First-principles data

- Hf5ZrFe8In2 in C2/m: r²SCAN mean distance from Hf to its 8 nearest neighbours 2.689 Å, mean distance from Zr to its 8 nearest neighbours 2.666 Å